Calculated properties

Formula, Space group, Functional, Result
CdNbPt₂, P4/mmm, DFT-LDA, "near-Fermi-level density of states (DOS, window half-width ≈ 0.2 eV) 0.393 states/eV per atom; modulus of rigidity (Hill average) 87.58 GPa; Young's modulus (Voigt–Reuss–Hill average) 231.1 GPa; single-crystal elastic constant C11 363.2 GPa; single-crystal elastic constant C12 111.8 GPa; single-crystal elastic constant C13 165.2 GPa"
TiV3C4, Pmm2, GGA-PBEsol, "near-Fermi-level density of states (DOS, window half-width ≈ 0.2 eV) 0.603 states/eV per atom"